| Formula | Space group | Functional | Remark | Result |
|---|---|---|---|---|
| YIr2Al2 | P4/nmm | r2SCAN | - | field gradient Vzz (Y) 1.10 ×10²¹ V/m²; field gradient's asymmetry (Y) 0.00 |
| C17H12I2N2O2 | C2 | r2SCAN+rVV10 | - | energy above hull 302 meV/atom; cohesive energy 5.12 eV/atom; density 2.27 g/cm³; formation energy with spin-orbit coupling -0.051 eV/atom |
| Y2I3 | C2/m | HSE06 | - | theoretical least direct gap 1.16 eV; theoretical band gap with spin-orbit coupling 0.95 eV; theoretical least direct gap with spin-orbit coupling 1.15 eV |
| C14H32B2MnO18 | P-1 | HSE06 | - | theoretical band gap 3.50 eV |
| Nd3UO6Cl3 | P6_3/m | r2SCAN | 4f levels left out | energy above hull 0.0 meV/atom; density 6.81 g/cm³ |
| Mn2FeO4 | C2/m | r2SCAN+U | - | mean Bader charge (Mn) 1.70 e; mean Bader charge (Fe) 1.76 e; mean Bader charge (O) -1.29 e |
| ordered Sr0.25Ca0.75CO3 | R32 | r2SCAN | - | electrons per atom (filled shells, C 2p) 1.4; band centre from the valence band top (filled shells, C 2p) -5.92 eV; electrons per atom (filled shells, O 2p) 4.9; band centre from the valence band top (filled shells, O 2p) -3.07 eV |
| Rb3SiH7 | P4/mbm | r2SCAN | - | electron density of states mass 0.70 m_e; effective density of conduction states at 300 K 1.5e+19 per cm³; distance to the next conduction band 1.30 eV; hole mass 1.2 m_e; hole density of states mass 1.2 m_e; effective density of valence states at 300 K 3.4e+19 per cm³ |